Calculated properties

SnZnZr4 in #97 / r2SCAN meta-GGA / enthalpy of formation: -0.36 eV atom⁻¹
AlZn2 in #12 / r²SCAN+SOC / enthalpy of formation: 0.04 eV atom⁻¹
CoNiTa4 in #97 / HSE06 hybrid DFT / enthalpy of formation: -0.14 eV atom⁻¹
ordered Ga0.5Sc0.5YN2 in #8 / PET-OMAD-S (machine-learned potential) / enthalpy of formation: -1.41 eV atom⁻¹
SnTaSe2 in #187 / GGA-PBEsol / enthalpy of formation: -0.67 eV atom⁻¹
AlPt2Lu2 in #71 / GGA-PBEsol / enthalpy of formation: -1.13 eV atom⁻¹
InAgTi4N2 in #187 / r²SCAN+SOC (remark: doubtful: it includes the strain energy of another functional's geometry) / enthalpy of formation: -1.12 eV atom⁻¹
Nb4Ta3Mo2 in P-3m1 / HSE06 hybrid DFT (remark: doubtful: it includes the strain energy of another functional's geometry) / enthalpy of formation: -0.04 eV atom⁻¹
BeCN2 in I-4m2 / WC (remark: doubtful: it includes the strain energy of another functional's geometry) / enthalpy of formation: -0.49 eV atom⁻¹
Hf4C2AsSe in #187 / r²SCAN+SOC / enthalpy of formation: -1.23 eV atom⁻¹
Al3PAsSb in C222 / GGA-PBEsol / enthalpy of formation: -0.33 eV atom⁻¹
TiMo3C2N2 in I4/mmm / r²SCAN+SOC (remark: doubtful: it includes the strain energy of another functional's geometry) / enthalpy of formation: -0.44 eV atom⁻¹